1. MoWCo₃ [Cc, No. 9]: hybrid DFT (HSE06) theoretical band-gap energy 0.00 eV
2. Cu₂CdSiSe₂Te₂ [C2, No. 5], lattice parameters set to Cu₂CdSiS₂Te₂ values: HSE12 theoretical band-gap energy 1.93 eV
3. NbSnPtS₆ [P3m1, No. 156], at p = 4 GPa: r2SCAN+rVV10 theoretical band-gap energy 0.00 eV
4. Ag₃CuS₂ [I4₁/a, No. 88], biaxial ε∥ = +0.8%, (001) plane: hybrid DFT (HSE06) theoretical band-gap energy 2.01 eV [measured: unstrained Ag3CuS2 (tetragonal, I41/amd): band gap = 1.05 eV (298 K, direct, approximate value)]
5. Y₆SiC₂I₆ [C2/m, No. 12]: HSE06+D3(BJ) theoretical band-gap energy 1.00 eV
6. CsNa2Au3Sb2 [R-3m]: HSE12 theoretical band-gap energy 1.03 eV
7. Hf3VC3N [Cm], on the lattice of Ti3VC3N: optB86b-vdW theoretical band-gap energy 0.00 eV
8. CaAl₂As₂ [P6₃/mmc, No. 194]: evGW0@r2SCAN theoretical band-gap energy 1.02 eV
9. HfTiBr₆ [P3̄1m, No. 162], biaxial ε∥ = +3%, (112̄0) plane: r2SCAN+D3(BJ) (remark: doubtful: the run may have ended in a false, metastable or unconverged electronic or spin state) theoretical band-gap energy 0.00 eV
10. BeCd3TeS3 [Amm2]: PBEsol0 theoretical band-gap energy 2.54 eV
11. CoCu₃Al₂ [P4mm, No. 99]: DFT-PBEsol theoretical band-gap energy 0.00 eV
12. CsLiZrF6 [P312], +1.5% biaxial strain in the (0001) plane: GW (G₀W₀@r2SCAN) theoretical band-gap energy 10.76 eV
13. ZnGa₂SiO₆ [P6̄m2, No. 187]: hybrid DFT (HSE06) theoretical band-gap energy 0.31 eV
14. C4Si [R3m], +2.4% uniaxial strain along [0001]: DFT (r2SCAN) theoretical band-gap energy 1.43 eV
15. Hg₄Cd₃Se₂Te₅ [R3m, No. 160], lattice parameters set to Hg₄Zn₃Se₂Te₅ values: SOGGA theoretical band-gap energy 0.00 eV
16. BaSrTiRuO₆ [F4̄3m, No. 216], uniaxial [111] strain of +1.5%: hybrid DFT (HSE06) theoretical band-gap energy 0.00 eV
17. La₂Pd₄Sn₃Si [P4̄m2, No. 115]: HISS theoretical band-gap energy 0.00 eV
18. monoclinic zinc tungstate: N12 theoretical band-gap energy 3.06 eV
19. Cu₂CdPbTe₄ [I4̄2m, No. 121]: hybrid DFT (HSE06) theoretical band-gap energy 0.00 eV
20. HfIrNi [Cmcm, No. 63]: r2SCAN+rVV10 theoretical band-gap energy 0.00 eV
21. pyrochlore lanthanum stannate, uniaxial [110] strain of -3%: GW (G₀W₀@r2SCAN) theoretical band-gap energy 4.72 eV [measured: unstrained La2Sn2O7 (pyrochlore, Fd-3m): band gap = 4.3 eV]
22. Re₃Ir [Pm3̄m, No. 221], biaxial ε∥ = +2%, (001) plane: hybrid DFT (HSE06) theoretical band-gap energy 0.00 eV
23. Sr₄Sn₃Si [Pmm2, No. 25], uniaxial [001] strain of -3%: TM theoretical band-gap energy 0.00 eV
24. C₂Cl₆Zn [P2₁/c, No. 14], at p = 2 GPa: HSE06+D3 theoretical band-gap energy 4.66 eV